{"formula": "LaMoO3", "sg": "Pnma", "case": "temperature: 300", "xc": "HSE06", "fraction of the scattering of heat-carrying phonons arising from four-phonon (4ph) processes in an HSE06 Boltzmann transport calculation at room temperature [%]": 6.0, "Λ50 at room temperature (phonon BTE, HSE06) [nm]": 41.1}